Calculated properties

According to DD-r2SCAN, Cl on C's site next to Ti on Si's site in 4H-SiC [P63mc] (in its lowest form at each charge) (remark: the spin is unsure; not checked against measurements) has an ε(+1/+2) − E$_v$ of 2.28 eV, a pressure coefficient of ε(+2/+1) − E$_V$ of 9 meV/GPa and a pressure coefficient of E$_C$ − ε(+2/+1) of -6 meV/GPa. At the PBEsol on r2SCAN geometries level, an added Co atom in a-Al$_3$O$_3$N (cell average, taking the minimum-energy configuration from each cell) (remark: not checked against measurements; a learned potential made the glass; inside a band) shows an ε(−1/0) − E$_v$ of 3.46 eV.